Simulation summary

1. zinc-blende InSb (F-43m): PBE unit-cell edge length a 6.609 Å, ρ 5.444 g/cm³, mean nearest-neighbour (NN) spacing 2.862 Å, shortest Sb–X distance (X in the first shell) 2.862 Å, distance from Sb to its farthest first-shell neighbor 2.862 Å; vs experiment: a = 6.47 Å (single crystal, 300 K), density = 5.78 g/cm³ (300 K)
2. AgZn3 (P-6m2), +3.6% biaxial strain in the (0001) plane, other dimensions held: PBE+D4 (remark: doubtful) DOS within ~0.2 eV of EF 0.235 states/eV per atom, Fermi velocity averaged over the Fermi surface 11.45 10⁵ m/s, energy relative to the unstrained structure 21.58 meV/atom